Calculated properties

DFT (r2SCAN) run on Ta12Ca7BaO38 in R3, No. 146 finished: density ρ = 6.52 g/cm^3, decomposition energy (negative if stable) = 114 meV atom⁻¹, E_coh = 6.98 eV atom⁻¹
DFT (r2SCAN) run on CuPSe in Pnma, No. 62 finished: density ρ = 4.97 g/cm^3, decomposition energy (negative if stable) = 6 meV atom⁻¹, E_coh = 3.45 eV atom⁻¹, density of states at the Fermi energy = 0.18 per eV per atom
DFT (r2SCAN) run on InCd2AgS4 in Pmn2_1, No. 31 finished: density ρ = 4.77 g/cm^3, decomposition energy (negative if stable) = 1 meV atom⁻¹, E_coh = 3.10 eV atom⁻¹
DFT (r2SCAN) run on Hf6C in P-31m, No. 162 finished: density ρ = 12.74 g/cm^3, decomposition energy (negative if stable) = 51 meV atom⁻¹, E_coh = 6.82 eV atom⁻¹, density of states at the Fermi energy = 0.53 per eV per atom
r2SCAN+rVV10 run on AlPtZr in P-62m, No. 189 finished: density ρ = 9.85 g/cm^3, decomposition energy (negative if stable) = -70 meV atom⁻¹, E_coh = 6.41 eV atom⁻¹, density of states at the Fermi energy = 0.64 per eV per atom
vdW-DF-cx run on BiSbTe3 in R3m finished: density ρ = 7.21 g/cm^3, decomposition energy (negative if stable) = -1 meV atom⁻¹
DFT (r2SCAN) run on InBF4 (indium(I) tetrafluoroborate) in Pnma, No. 62 finished: density ρ = 3.62 g/cm^3, decomposition energy (negative if stable) = -104 meV atom⁻¹, E_coh = 4.74 eV atom⁻¹
DFT (r2SCAN) run on La2O(CN2)2 in C2/c finished: density ρ = 4.96 g/cm^3, decomposition energy (negative if stable) = -2 meV atom⁻¹, E_coh = 6.48 eV atom⁻¹
r2SCAN+rVV10 run on Nb25S48 in Cm finished: density ρ = 4.55 g/cm^3, decomposition energy (negative if stable) = -1 meV atom⁻¹, E_coh = 5.59 eV atom⁻¹, density of states at the Fermi energy = 0.25 per eV per atom
DFT (r2SCAN) run on Al20NiY11O48 in F222, No. 22 finished: density ρ = 4.53 g/cm^3
DFT (r2SCAN) run on ZnWO4 in C2/m finished: density ρ = 6.41 g/cm^3, decomposition energy (negative if stable) = 67 meV atom⁻¹, E_coh = 5.52 eV atom⁻¹ [measured: ZnWO4 (wolframite, P2/c): density = 7.872 g/cm³ (298 K, X-ray diffraction)]
r2SCAN+rVV10 run on AlMgLi4 in P3m1, No. 156 finished: density ρ = 1.19 g/cm^3, decomposition energy (negative if stable) = 17 meV atom⁻¹, E_coh = 2.09 eV atom⁻¹, density of states at the Fermi energy = 0.37 per eV per atom
DFT (r2SCAN) run on In2ZnAg2S5 in Cm, No. 8 finished: density ρ = 4.75 g/cm^3, decomposition energy (negative if stable) = 21 meV atom⁻¹, E_coh = 3.31 eV atom⁻¹
DFT (r2SCAN) run on Cu2AgPSe4 in I-42m, No. 121 finished: density ρ = 5.55 g/cm^3, decomposition energy (negative if stable) = 0 meV atom⁻¹, E_coh = 3.21 eV atom⁻¹
DFT (r2SCAN) run on Cd11Ba in I4_1/amd, No. 141 finished: density ρ = 8.09 g/cm^3, decomposition energy (negative if stable) = -10 meV atom⁻¹, E_coh = 1.35 eV atom⁻¹, density of states at the Fermi energy = 0.20 per eV per atom [measured: density = 8.15 g/cm³ (Cd11Ba type, X-ray density, X-ray diffraction)]
r2SCAN+rVV10 run on TiLa2CaO6 in P2_1/c, No. 14 finished: density ρ = 5.70 g/cm^3, E_coh = 6.91 eV atom⁻¹
DFT (r2SCAN) run on Ni3Pr2P4 in P-4m2, No. 115 finished: density ρ = 6.60 g/cm^3, decomposition energy (negative if stable) = 5 meV atom⁻¹, density of states at the Fermi energy = 0.35 per eV per atom
DFT (r2SCAN) run on Sc2Se2S in C2/m finished: density ρ = 4.01 g/cm^3, decomposition energy (negative if stable) = 8 meV atom⁻¹, E_coh = 5.25 eV atom⁻¹
r2SCANh run on W11CrZn12O48 in C2, No. 5, spin-restricted finished: density ρ = 7.73 g/cm^3
r2SCAN+rVV10 run on Bi2CaO4 in C2/m, No. 12 finished: density ρ = 7.39 g/cm^3, decomposition energy (negative if stable) = 28 meV atom⁻¹, E_coh = 4.54 eV atom⁻¹
r2SCAN+rVV10 run on Bi2Se in P-3m1, No. 164 finished: density ρ = 8.87 g/cm^3, decomposition energy (negative if stable) = 58 meV atom⁻¹, E_coh = 2.78 eV atom⁻¹, density of states at the Fermi energy = 0.47 per eV per atom
DFT (r2SCAN) run on Co2HfSi2 in I4/mmm, No. 139 finished: density ρ = 8.98 g/cm^3, decomposition energy (negative if stable) = -9 meV atom⁻¹, E_coh = 5.72 eV atom⁻¹, density of states at the Fermi energy = 0.40 per eV per atom
DFT (r2SCAN) run on Mg(OH)F (magnesium hydroxide fluoride) in Pnma, No. 62 finished: density ρ = 2.81 g/cm^3, decomposition energy (negative if stable) = -5 meV atom⁻¹, E_coh = 4.56 eV atom⁻¹ [measured: Mg(OH)F (phase not stated): density = 2.743 g/cm³ (X-ray density, X-ray cell volume)]
DFT (r2SCAN) run on hollandite Cr4KO8 finished: density ρ = 4.47 g/cm^3, decomposition energy (negative if stable) = -2 meV atom⁻¹, E_coh = 5.16 eV atom⁻¹, density of states at the Fermi energy = 0.24 per eV per atom